crystal; space group; system; theory; result
Ti2NbSn; Cmcm; wavelength: 633, thickness: 10; PBEsol, from the optical spectrum; plasma energy of the free electrons 2.93 eV
γ-magnesium orthogermanate; -; -; phonons at Γ and the response to a field (r²SCAN); "static permittivity, as AMSET was given it 8.0; polar phonon's effective energy 86 meV"
CsZnTiOF5; Imma; temperature: 600, doping: 21; r²SCAN with spin-orbit coupling; "conductivity mass with 10²¹ electrons per cm³ at 600 K 2.25 mₑ; peak power factor with electrons at 600 K for 10 fs 47.3 μW/(cm K²); peak power factor with electrons at 600 K for 10 fs along the best axis 141.4 μW/(cm K²); conductivity mass with 10²¹ holes per cm³ at 600 K 2.27 mₑ; peak power factor with holes at 600 K for 10 fs 37.7 μW/(cm K²); peak power factor with holes at 600 K for 10 fs along the best axis 98.7 μW/(cm K²)"
RuO3; P6322; -; DFT-r2SCAN; "resistivity at 300 K of a square wire 8 nm wide in r2SCAN, with any correction for spin-orbit coupling 37.7 μΩ cm; Drude lifetime of the electrons at 300 K in r2SCAN, with any correction for spin-orbit coupling 21.6 fs; phonon-limited resistivity at 77 K by Ziman's formula 1.75 μΩ cm; plasma energy in r2SCAN, with any correction for spin-orbit coupling 2.42 eV; rise of the phonon-limited resistivity with temperature at 300 K in r2SCAN, with any correction for spin-orbit coupling 0.515 % per K; ratio of the highest to the lowest resistivity by direction in r2SCAN, with any correction for spin-orbit coupling 2.50"